Computed values

Task: estimate the PBEsol result for ScMn4Al8 in I4/mmm (+0.5% uniaxial strain along [100]).
Answer: computed Eg 0.00 eV

Task: estimate the PBE+U result for Ni3O6PdRb2 in C2/m.
Answer: computed band gap on the k-point mesh, which may exceed the true gap (0 if below 0.1 eV) 1.58 eV

Task: estimate the PBEsol result for La2NiO6Si in P4/mmm (at 9 GPa) (remark: not the ground state).
Answer: electronic density of states near the Fermi level (within about 0.2 eV) 0.144 states/eV per atom, near-EF spin polarization -57.44 % and maximum local spin moment 0.406 μB

Q: What does PBEsol give for Al2FeO6Ru in R3 (+2.25% biaxial strain in the (0001) plane) (remark: doubtful)?
A: The a is 5.043 Å, the lattice constant c is 13.07 Å, the crystallographic density Dx is 5.312 g/cm3, the average nearest-neighbor distance is 1.912 Å, the minimum distance from O to its nearest neighbors is 1.874 Å and the maximum first-shell bond length around oxygen is 2.122 Å.